an isolated pair of neutral Co atoms (lowest electronic state found) was studied in scalar-relativistic r2SCAN, where its highest occupied molecular orbital (HOMO) energy at r = 0.25 Å equals -6.53 eV, its highest occupied molecular orbital (HOMO) energy at r = 0.3 Å equals -4.40 eV, its highest occupied molecular orbital (HOMO) energy at r = 0.35 Å equals -2.22 eV, its highest occupied molecular orbital (HOMO) energy at r = 0.4 Å equals -4.71 eV, its highest occupied molecular orbital (HOMO) energy at r = 0.45 Å equals -5.02 eV and its highest occupied molecular orbital (HOMO) energy at r = 0.5 Å equals -5.01 eV.
Within scalar-relativistic r2SCAN, an isolated pair of neutral H and Mo atoms (lowest electronic state found) is found to have a highest occupied molecular orbital (HOMO) energy at r = 0.05 Å of -3.59 eV, a highest occupied molecular orbital (HOMO) energy at r = 0.07 Å of -3.68 eV, a highest occupied molecular orbital (HOMO) energy at r = 0.1 Å of -3.95 eV, a highest occupied molecular orbital (HOMO) energy at r = 0.125 Å of -4.13 eV, a highest occupied molecular orbital (HOMO) energy at r = 0.15 Å of -4.15 eV and a highest occupied molecular orbital (HOMO) energy at r = 0.2 Å of -4.02 eV.